Computed values

We ran r2SCAN on an O atom (bonded to 1 In, 1 Ga and 1 Zn; 2.72 Å from the defect) at an O vacancy holding one H (charge -1; as H on metal; the missing O was bonded to 2 Ga and 1 Zn; nearest metals Zn at 1.6 Å, Ga at 1.8 Å, Ga at 1.9 Å, Zn at 3.2 Å and In at 3.3 Å) in amorphous InGaZnO4 (remark: such values missed their lab check; a learned potential made the glass; it may ionize in a larger cell; metals trap two of the electrons, and in HSE06 such forms are almost never as stable as charge +1) and found that its quadrupole coupling C_Q of ¹⁷O is 4.12 MHz and its field-gradient asymmetry η is 0.74.